Computed values

Task: estimate the r2SCAN result for the Cu_i defect in magnesia [Fm-3m, No. 225] (+2 charge state with 1 unpaired e⁻).
Answer: on-site force constant of Cu (softest direction) 12.1 eV/Å², on-site force constant of Cu (intermediate direction) 15.9 eV/Å² and on-site force constant of Cu (stiffest direction) 35.7 eV/Å²